initially bare Ru(10-10), after adsorbing 13.1 O per nm², removal of one surface atom as RuO4(g), 0.92 nm² cell / rev-vdW-DF2//r2SCAN+rVV10 (remark: not checked against measurements; an upper bound; r2SCAN+rVV10's magnetism here may be an artefact) / removal energy of the most easily removed site found, with surface species providing any ligands 5.84 eV